First-principles data

Calculations on monoclinic Ca2 Se4 Si1 (P21/m, monoclinic) with revTPSS yield an electron effective mass of 0.59 m_0.
With r2SCAN meta-GGA, we obtain for monoclinic Au1 Bi1 Sn1 (Cm, monoclinic) a near-Fermi-level density of states (DOS, window half-width ≈ 0.2 eV) of 0.310 states/eV per atom and a ⟨vF⟩ of 7.620 10⁵ m/s.
Calculations on La4NbZrO10 (Amm2) with r2SCAN meta-GGA yield a near-Fermi-level density of states (DOS, window half-width ≈ 0.4 eV) of 0.382 states/eV per atom.
Calculations on monoclinic Ag3 Al5 (Cm, monoclinic) with HISS yield a near-Fermi-level density of states (DOS, window half-width ≈ 0.2 eV) of 0.217 states/eV per atom.
Calculations on monoclinic Se3 Te1 Ti1 V1 (Cm, monoclinic) with HSE06+D3(BJ) yield a maximum site-projected spin moment of 1.702 Bohr magnetons.
Calculations on ScTiHfN (P-3m1) with r2SCAN meta-GGA yield a volume of 16.0 Å³ per atom.
Calculations on monoclinic Ca2 In1 Pt2 (C2/c, monoclinic) (+0.5% biaxial strain in the (100) plane) with r2SCAN meta-GGA yield a near-Fermi-level density of states (DOS, window half-width ≈ 0.2 eV) of 0.319 states/eV per atom, a total energy per atom referenced to zero strain of 0.401 meV per atom and an average in-plane stress (σxx + σyy)/2 (tensile > 0) of 0.556 GPa.
Calculations on rhombohedral I6 In2 La1 Na1 (R3, rhombohedral) (-3% uniaxial strain along [0001]) with PET-OMat-S (machine-learned potential) yield a volume of 46.3 Å³ per atom.